First-principles data

We ran PET-MAD-S 1.6 (machine-learned potential) on SSe2Te5Zn8 in Pm and found that its G_H is 25.66 GPa, its isotropic Young's modulus in the Voigt–Reuss–Hill (VRH) scheme is 66.12 GPa, its highest Γ-point phonon frequency of the simulation cell is 284.0 cm-1, its formation energy referenced to the R3m phases of Zn4SeTe3 and Zn4SeS3 is 18.93 meV/atom, its polycrystalline Poisson's ratio ν (Hill average) is 0.288 and its polycrystalline P-wave velocity is 3.989 km s⁻¹. We ran SevenNet-l3i5 (machine-learned potential) on VCoSi (vanadium cobalt silicide) in F-43m and found that its G_H is 41.05 GPa, its isotropic Young's modulus in the Voigt–Reuss–Hill (VRH) scheme is 116.0 GPa, its elastic stiffness constant C11 is 270.5 GPa, its elastic stiffness constant C12 is 197.6 GPa and its elastic stiffness constant C44 is 44.42 GPa. When In3Ga2P3As2 in Cm is calculated with PET-MAD-S 1.6 (machine-learned potential), the G_H is 35.31 GPa and the isotropic Young's modulus in the Voigt–Reuss–Hill (VRH) scheme is 89.56 GPa. When CdHgTe2 in P-4m2 is calculated with PET-MAD-S 1.6 (machine-learned potential), the G_H is 8.38 GPa, the isotropic Young's modulus in the Voigt–Reuss–Hill (VRH) scheme is 23.41 GPa, the formation energy referenced to the F-43m phases of HgTe and CdTe is 0.830 meV/atom, the polycrystalline Poisson's ratio ν (Hill average) is 0.397, the polycrystalline P-wave velocity is 2.714 km s⁻¹ and the polycrystalline transverse sound velocity is 1.121 km s⁻¹.